Calculated properties

Within r2SCAN, PaAu3 (Fm-3m) is found to have a volume of 20.5 Å³ per atom.
palladium(100) grown on potassium triselenide (110), lattice match 3 was studied in r2SCAN+rVV10 (remark: this method failed a lab check: work of separation), where its work of separation equals 2.15 J/m².
Fm-3m VN(100) on Pnma LaLuO3(100) was studied in r2SCAN+rVV10, where its shortest distance across equals 2.01 Å and its interface dipole equals 0.701 eV.
Within r2SCAN+rVV10, strontium metaantimonate (11$\bar{2}$0) grown on rhombohedral alumina(01$\bar{1}$2), lattice match 2 is found to have a work of separation of 1.60 J/m², a shortest distance across of 1.80 Å and an interface dipole of 0.375 eV.
Within r2SCAN+rVV10, P-43n Ag3PO4(110) on Fd-3m ZnGa2O4(110) is found to have a work of separation of 1.33 J/m², a shortest distance across of 1.94 Å and an interface dipole of -1.53 eV.
Ti$_5$Al$_2$C$_3$(0001) grown on Ti$_3$InN(111) was studied in r2SCAN+rVV10, where its work of separation equals 4.90 J/m², its shortest distance across equals 2.12 Å and its contact potential equals 0.00667 eV.
Fm-3m PbTe(100) on Fm-3m BaTe(100) was studied in r2SCAN+rVV10, where its work of separation equals 0.424 J/m², its shortest distance across equals 3.25 Å and its interface dipole equals 0.661 eV.
potassium magnesium fluoride (100) grown on InGaAs$_2$(100) [zincblende (110)] was studied in r2SCAN+rVV10, where its work of separation equals 0.376 J/m², its shortest distance across equals 2.42 Å and its interface dipole equals -0.265 eV.